Calculated properties

With HISS, we obtain for an ordered Ta3W0.5Mo0.5(100) slab (I4/mmm, No. 139) (film 11.4 angstroms in thickness) (remark: doubtful: it includes the strain energy of another functional's geometry) a surface energy γ of 3.0 J m⁻². With PET-OMat-S (machine-learned potential), we obtain for a MnFeNi2(110) slab (Pmmm, No. 47) (film 4.0 angstroms in thickness) (remark: not the ground state; doubtful: the cells may differ in a second way, such as a distortion that only some of them made, so their differences needn't come from the stated change) a surface energy γ of 1.8 J m⁻². With DFT (LDA), we obtain for a Zn5S2SeTe2(11-20) slab (R3m, No. 160) (film 6.0 angstroms in thickness) (remark: doubtful: it includes the strain energy of another functional's geometry) a surface energy γ of 0.4 J m⁻². With DFT-r2SCAN, we obtain for a Hf3Ge2(101) slab (P4/mbm, No. 127) (film 4.9 angstroms in thickness) a surface energy γ of 2.2 J m⁻². Calculations on the (001) surface of Pd3Cu2 (P4/mmm) (9.0 Å film) with HSEsol (remark: doubtful: it includes the strain energy of another functional's geometry) yield a surface energy γ of 1.7 J m⁻². Calculations on a MnFe7(010) slab (Cmmm, No. 65) (film 7.9 angstroms in thickness) with DFT-PBEsol yield a surface energy γ of 3.0 J m⁻². Calculations on an IrPd5(11-20) slab (P-6m2, No. 187) (film 8.2 angstroms in thickness) with DFT-HSE06 (remark: doubtful: it includes the strain energy of another functional's geometry) yield a surface energy γ of 1.6 J m⁻². With r²SCAN+SOC, we obtain for a HfTi5In6(001) slab (Immm, No. 71) (film 12.6 angstroms in thickness) a surface energy γ of 1.4 J m⁻². With DFT-HSE06, we obtain for a Zr2Pt2GaBi(110) slab (I-42d, No. 122) (film 4.5 angstroms in thickness) (remark: doubtful: it includes the strain energy of another functional's geometry) a surface energy γ of 1.6 J m⁻². With DFT-HSE06, we obtain for a Pt3Au2Cu4(100) slab (C2/m, No. 12) (film 8.0 angstroms in thickness) (remark: doubtful: it includes the strain energy of another functional's geometry) a surface energy γ of 1.6 J m⁻². With MS-PBEl, we obtain for a CeCu2Si2(100) slab (I4/mmm, No. 139) (film 4.0 angstroms in thickness) (remark: doubtful: it includes the strain energy of another functional's geometry) a surface energy γ of 1.6 J m⁻². Calculations on the (010) surface of TiTa5 (P21/m) (9.2 Å film) with EAM (force field) yield a surface energy γ of 1.9 J m⁻². Calculations on a CsZnInCl6(11-20) slab (P312, No. 149) (film 9.7 angstroms in thickness) with DFT-r2SCAN yield a surface energy γ of 0.1 J m⁻². Calculations on a Hf2Si(100) slab (I4/mcm, No. 140) (film 6.5 angstroms in thickness) with DFT-PBEsol yield a surface energy γ of 2.8 J m⁻². Calculations on a Ti2Pd2In(100) slab (P4/mbm, No. 127) (film 14.7 angstroms in thickness) with DFT-PBEsol yield a surface energy γ of 2.0 J m⁻². Calculations on a WSnS3Se(110) slab (Imm2, No. 44) (film 15.3 angstroms in thickness) with DFT (LDA) (remark: doubtful: it includes the strain energy of another functional's geometry) yield a surface energy γ of 0.4 J m⁻². With DFT-PBEsol, we obtain for a Cs2OsCl5Br(100) slab (I4mm, No. 107) (film 3.6 angstroms in thickness) a surface energy γ of 0.1 J m⁻². Calculations on a V3GaC(110) slab (Cmcm, No. 63) (film 11.3 angstroms in thickness) with DFT-PBEsol yield a surface energy γ of 3.1 J m⁻². With DFT-r2SCAN, we obtain for a scheelite-type BaWO4(001) slab (film 6.3 angstroms in thickness) a surface energy γ of 0.4 J m⁻². With DFT (LDA), we obtain for a Ti2Cr2C3(001) slab (C2/m, No. 12) (film 14.4 angstroms in thickness) (remark: doubtful: it includes the strain energy of another functional's geometry) a surface energy γ of 3.1 J m⁻². With DFT (LDA), we obtain for a ZrNi2Si2(100) slab (I4/mmm, No. 139) (film 11.2 angstroms in thickness) (remark: doubtful: it includes the strain energy of another functional's geometry) a surface energy γ of 2.6 J m⁻². Calculations on the (110) surface of Hf5Zn3 (P4/mmm) (9.0 Å film) with DFT-PBEsol yield a surface energy γ of 2.0 J m⁻². With DFT-PBEsol, we obtain for the (110) surface of Pd7Au3 (C2/m) (7.6 Å film) a surface energy γ of 1.8 J m⁻². With PET-OMAD-S (machine-learned potential), we obtain for a KCuSe(11-20) slab (P6_3/mmc, No. 194) (film 4.1 angstroms in thickness) a surface energy γ of 0.4 J m⁻².